DFT results

Crystal	Symmetry	Case	Theory	Formation energy in the +1 charge state with the Fermi level at the valence band maximum [eV]	Formation energy in the -1 charge state with the Fermi level at the valence band maximum [eV]
ZnMg5O6	C2/m, No. 12	interstitial H atom, in the growth that favours it most	r2SCAN with HSE06 band edges	-0.59	8.16